Simulation summary

HSE06 hybrid DFT run on ordered Zr3In0.5Al0.5 (space group Pm-3, #200), neutral vacant In site, 32-atom simulation cell finished: density of states within about 0.4 eV of the Fermi level = 0.907 states/eV per atom
DFT-LDA run on TaTe2Br2 (space group C2/m, #12), substitutional I on the Te site (4-fold site), on 1 of 16 sublattice sites (remark: doubtful: it includes the strain energy of another functional's geometry) finished: substitution energy = -0.38 eV
r2SCAN meta-GGA run on Fr2MoOCl5 (space group I4mm), (100) surface, 7.3 Å film finished: ionization potential = 5.91 eV
HSE06 hybrid DFT run on La3Co3Bi (space group P63/m), (0001) surface, 6.3 Å film (remark: doubtful: it includes the strain energy of another functional's geometry) finished: surface energy = 1.40 J/m²
DFT (PBEsol) run on Ni3Si (space group Pm-3m, #221), substitutional Re on the Si site, 25% Re doping finished: density of states within about 0.4 eV of the Fermi level = 0.789 states/eV per atom
DFT-LDA run on Ba2PtAl2 (space group R-3m), (11-20) surface, 4.3 Å film finished: density of states within about 0.2 eV of the Fermi level = 1.209 states/eV per atom
HSE06 hybrid DFT run on Ni3Sn-type InNi3, substitutional W on the In site, on 1 of 6 sublattice sites finished: spin polarisation near the Fermi level = -10.33 %, net spin moment of the cell = 8.562 μB, largest spin moment on one atom = 0.716 μB
r2SCAN meta-GGA run on MoSc2CaO6 (space group R3, #146) (remark: doubtful: the cell's symmetry or starting geometry may have kept it from a lower structure) finished: calculated widest gap near the Fermi level = 2.589 eV, calculated gap between filled and empty levels = 0.000 eV
r²SCAN+D4 run on Cu2BaS2 (space group Pnma, #62), (0 0 1) facet, 5.1 Å thick finished: ionization potential = 3.79 eV
BEEF-vdW run on 2H-AlN, substitutional Mn on the Al site, on 1 of 36 sublattice sites finished: net spin moment of the cell = 3.999 μB, largest spin moment on one atom = 3.434 μB
r2SCAN meta-GGA run on Zn3BeSeTe3 (space group Cm, #8), neutral vacant Se site, 32-atom supercell, referenced to the pure elements finished: formation energy = 3.80 eV
DFT-LDA run on Cr23C6 (space group Fm-3m, #225), substitutional Fe on the Cr site (12-fold site), on 1 of 23 sublattice sites (remark: doubtful: it includes the strain energy of another functional's geometry) finished: substitution energy = -0.81 eV
DFT-LDA run on Pb3La5Sb (space group P63/mcm, #193), neutral vacant Pb site, 36-atom supercell, referenced to the pure elements (remark: doubtful: it includes the strain energy of another functional's geometry) finished: formation energy = 2.65 eV
mBEEF run on IrTiGe (space group Pnma, #62), (0 0 1) facet, 14.7 Å thick finished: work function = 4.36 eV
HISS run on FeF2 (space group C2/m, #12), (1 1 0) facet, 12.0 Å thick (remark: not the ground state; doubtful: this k-mesh is coarse for a metal) finished: electron affinity = 1.96 eV
r2SCAN meta-GGA run on In2Rh, (10-10) film, about 13 Å thick, with magnesium in place of the outermost indium finished: density of states within about 0.2 eV of the Fermi level = 0.438 states/eV per atom
r2SCAN meta-GGA run on thortveitite (Sc2Si2O7) (space group C2/m), Ir substituting for Sc, 1 in 6 finished: lattice constant a = 6.512 Å, lattice constant b = 8.492 Å, lattice constant c = 4.680 Å, mean distance from the doped site to its 6 nearest neighbours = 2.093 Å, change in volume per atom = -0.615 %
rev-vdW-DF2 run on Ca2AuZn4Si3 (space group P-4m2), Hf substituting for Ca, 1 in 8 finished: density of states within about 0.4 eV of the Fermi level = 0.255 states/eV per atom
r2SCAN meta-GGA run on GaIn3S3Se3 (space group R3, #146) finished: lattice constant a = 6.660 Å, lattice constant c = 17.92 Å
HSEsol run on ordered InAs0.4Sb0.6 (space group C2/m, #12), neutral In self-interstitial, 30-atom simulation cell finished: density of states within about 0.4 eV of the Fermi level = 0.383 states/eV per atom
DFT-LDA run on VNiGa (space group I4mm) (remark: doubtful: it includes the strain energy of another functional's geometry) finished: formation energy = -0.30 eV per atom
HSE06 hybrid DFT run on Pd3CoSi4 (space group Pm, #6), substitutional Bi on the Si site (site 4 of 4), on 1 of 16 sublattice sites (remark: doubtful: it includes the strain energy of another functional's geometry) finished: substitution energy = 2.17 eV
DFT (PBEsol) run on CdTe (space group P42/mnm, #136), (0 0 1) facet, 11.5 Å thick finished: calculated band gap = 1.34 eV [measured: bulk CdTe (F-43m): band gap 1.56 eV (bulk)]
DFT (PBEsol) run on In2Ti3 (space group R-3m, #166) finished: formation energy = -0.14 eV per atom